Within PBE+rVV10L, bcc molybdenum (110) (4.5 Å slab) is found to have a DOS within ~0.2 eV of E$_F$ of 1.074 states/eV per atom.

A vanadium atom occupying a tantalum lattice site (site 1 of 3) in triclinic Ta$_5$Zr$_2$C$_7$ (P$\bar{1}$, #2) (site fraction 1/10) was studied in DFT-PBEsol, where its DOS within ~0.4 eV of E$_F$ equals 0.325 states/eV per atom.

cubic InAgAu (F$\bar{4}$3m, #216) was studied in PET-OMat-S (machine-learned potential), where its modulus of rigidity (Hill average) equals 0.59 GPa, its Hill-averaged Young's modulus equals 1.76 GPa, its elastic tensor component C$_{11}$ equals 62.01 GPa, its elastic tensor component C$_{12}$ equals 61.69 GPa, its elastic tensor component C$_{44}$ equals 1.29 GPa and its ν$_H$ equals 0.495.

orthorhombic Ag$_5$Cl$_3$IBr (Imm2, #44) was studied in DFT-PBEsol, where its conduction-band effective mass equals 0.21 m_e.

trigonal GaIn$_2$As$_3$ (11$\bar{2}$0) (P3m1, #156) (6.4 Å slab) was studied in DFT-PBE, where its ⟨d$_{NN}$⟩ equals 2.574 Å, its distance between the top and bottom atomic planes of the slab equals 4.908 Å and its shortest interatomic distance equals 2.466 Å.

Experimentally, SiO2 (amorphous) has an ionisation energy of 9.4 eV. Within WC, alpha-quartz silicon dioxide (0001) (P3$_2$21, #154) (7.3 Å slab) is found to have an ionisation energy of 8.20 eV.

A selenium atom occupying a bromine lattice site in orthorhombic ordered InBr$_{0.5}$I$_{0.5}$ (Amm2, #38) (site fraction 1/6) was studied in PET-MAD-S 1.6 (machine-learned potential), where its substitution energy E$_{sub}$ equals 0.89 eV.

orthorhombic CuRbBr$_3$ (Pbcn, #60) was studied in DFT-PBEsol (remark: not the ground state), where its cell length a equals 7.245 Å, its b-axis length equals 12.18 Å, its c equals 6.470 Å, its D$_{calc}$ equals 4.524 g/cc, its ⟨d$_{NN}$⟩ equals 2.656 Å and its shortest interatomic distance equals 2.442 Å.